Simulation summary

We ran r2SCAN+rVV10 on the reaction O-H* + BCl3 → O-BCl2* + HCl (first ligand exchange) on Si(100)-2×1 slab with one OH on every dimer atom on one side of the row and one H on every dimer atom on the other (1.18 nm² cell) (remark: not checked against measurements) and found that its energy change on reactant adsorption (adsorbed minus separated) is -1.05 eV, its ΔE from infinitely separated reactants to infinitely separated products is -0.69 eV, its reaction energy ΔE_r before product desorption, referenced to the separated reactants is -0.92 eV and its ΔE for desorption of the volatile product is 0.24 eV.